First-principles data

Within mBEEF, Mg6Sc6Zr2Ti [Fmmm] (remark: doubtful: it includes the strain energy of another functional's geometry) is found to have a mixing enthalpy with respect to I4/mmm Mg2Sc2Zr and I4/mmm Mg2Sc2Ti of 2.708 meV/atom.